Calculations on the second transition state of Mo-O bond breaking during aqueous etching of MoO3 with HF (modeled by the MoO2(OH)-OMoO2OH cluster) (2 further explicit waters, etchant at 1 mol/L, a path on which the metal first binds the new group; at this point: Mo-O breaks and H transfer) with ωB97M-V/SMD//B3LYP-D4 yield a bond order (Wiberg) of the Mo–O linkage to the departing fragment of 0.04, an IAO charge on the central Mo atom of 1.99 e and an IAO partial charge of the leaving oxygen atom of -0.59 e.